## α-cristobalite SiO2(101) with 4.9 single silanols per nm², C atom (in C7H12NZr; bonded to 3 H and N; one of 2 alike) of the adsorbed product of the step O-Zr(C5H5)(NMe2)2* → O-ZrH(C5H5)(NMe2)* + MeN=CH2 (earlier: ZrCp(NMe2)3 binds at O-H and loses NMe2 as HNMe2), coverage 0.61 per nm²
PBEsol ΔSCF on r2SCAN+rVV10 geometries results
remark: not checked against measurements; the product may have lower forms
C 1s binding energy shift with respect to C bound to 3 H and one N in gas-phase CpZr(NMe2)3: 0.11 eV